Simulation summary

formula & space group & system & method & remark & substitutional energy [eV] \\
\hline
orthorhombic SeO2 & Pmc2_1 & substitutional Bi impurity at the Se site (BiSe) (site 2 of 2), 1 out of 8 & LDA & doubtful: it includes the strain energy of another functional's geometry & 0.05 \\
Nb2Ru6B & Fm-3m & Ta substituting for Nb, 1 in 8 & optB86b-vdW & doubtful: it includes the strain energy of another functional's geometry & -0.25 \\
trigonal MgCd5Se2Te4 & P3m1 & substitutional Br impurity at the Te site (BrTe) (site 3 of 4), 1 out of 12 & MACE-MPA-0 (machine-learned potential) & - & -0.22 \\
orthorhombic Ir2Ni5Ga & Fmmm & substitutional Ge impurity at the Ga site (GeGa), 1 out of 4 & PBEsol & - & 0.19 \\
D019 Fe3Ge & - & substitutional Cu impurity at the Ge site (CuGe), 1 out of 6 & HSE06 & - & 0.63 \\
cubic TiFeIrGa & F-43m & substitutional Pt impurity at the Ir site (PtIr), 1 out of 8 & PET-OMat-S (machine-learned potential) & - & 0.04 \\
L12 TiCo3 & Pm-3m & Ta substituting for Ti, 1 in 8 & r2SCAN & doubtful & 0.46 \\
ilmenite-type ZnSnO3 & - & substitutional Hf impurity at the Zn site (HfZn), 1 out of 8 & r²SCAN-L & doubtful: it includes the strain energy of another functional's geometry & -4.02 \\
stannite Cu2CdSnS4 & I-42m & substitutional vanadium impurity at the Cd site, 1 out of 4 & r2SCAN & - & 0.49 \\
trigonal TiWP2 & P-3m1 & substitutional Zr impurity at the W site (ZrW), 1 out of 9 & r²SCAN+SOC & - & -1.62 \\
tetragonal Ta2Si & I4/mcm & substitutional Mo impurity at the Ta site (MoTa), 1 out of 16 & PET-OMAD-S (machine-learned potential) & - & 0.35 \\
RbLiCl2 & Cmcm & Se substituting for Cl (4-fold site), 1 in 24 & HSE06 & - & 3.04 \\
Zn2SSe & Pmc21 & Cu substituting for Zn (site 3 of 4), 1 in 16 & vdW-DF2 & doubtful: it includes the strain energy of another functional's geometry & 1.47 \\
rhombohedral Ta3C2 & R-3m & substitutional Sc impurity at the Ta site (ScTa) (6-fold site), 1 out of 21 & r²SCAN-L & doubtful: it includes the strain energy of another functional's geometry & -0.97 \\
orthorhombic PdGeS & Pca2_1 & substitutional Tl impurity at the Ge site (TlGe), 1 out of 8 & PBEsol & - & 1.54 \\
monoclinic ordered Hg0.6Zn0.4Te & Cm & substitutional vanadium impurity at the Zn site, 1 out of 6 & PET-OMat-S (machine-learned potential) & - & 1.23 \\